Computed values

Formula & Space group & Functional & Result \\
\hline
monoclinic Ca2Mn2O5 & Cm, no. 8 & r²SCAN+U & Ca 3d projected DOS at the Fermi level (states/eV per Ca atom) 0.003; Mn 3d projected DOS at the Fermi level (states/eV per Mn atom) 0.15; O 2p projected DOS at the Fermi level (states/eV per O atom) 0.046 \\
orthorhombic CaCd2 & Imma, no. 74 & r2SCAN & Ca 3d projected DOS at the Fermi level (states/eV per Ca atom) 0.69; Cd 4d projected DOS at the Fermi level (states/eV per Cd atom) 0.005 \\